Calculated properties

DFT (r2SCAN) gives YMgAu2Ga2 [P-3m1] (remark: metallic, and in good metals electrons carry most of the heat) a K/μ of 2.47, a vl of 3.94 km/s, a shear-wave speed cs of 2.02 km/s, an average sound speed v_avg of 2.26 km/s, a characteristic Debye temperature Θ of 252 K and a κ_min of 0.62 W/(m K).

r²SCAN+rVV10 shifted to the HSE06 gap gives orthorhombic Cs2PtPo2 [Immm, no. 71] a theoretical E_onset − Eg of 0.70 eV, a photon energy hν at the 10 per micron onset of direct absorption of 2.41 eV, a direct absorption coefficient at 589 nm of 1.7 per μm and an ideal solar conversion efficiency of a 0.5 micron thick PV cell without phonon-assisted absorption of 12.4 %.

r²SCAN+rVV10 gives rhombohedral Zr6CI12 [R-3, no. 148] a principal EFG component Vzz at the Zr site of -2.14 ×10²¹ V/m², an EFG asymmetry (Zr) of 0.76, a Zr quadrupolar coupling constant CQ (absolute value) of 9.11 MHz, a highest zero-field quadrupole resonance frequency of the Zr nuclei of 2.51 MHz, a principal EFG component Vzz at the C site of 0.01 ×10²¹ V/m² and an EFG asymmetry (C) of 0.00.

DFT (r2SCAN) predicts that Pd8Ag [I4/mmm] has a Bader partial charge averaged over Pd sites of -0.02 e and a Bader partial charge averaged over Ag sites of 0.15 e.